mTASK predicts that a neutral vacancy on the Al sublattice (5-fold site) in Al6BaPt in P4/mmm, #123 (32 atoms/cell) has a density of states within about 0.4 eV of the Fermi energy of 0.284 states/eV per atom. TASK gives CaLa3Ti4O12 in Pm a density of states within about 0.4 eV of the Fermi energy of 0.398 states/eV per atom.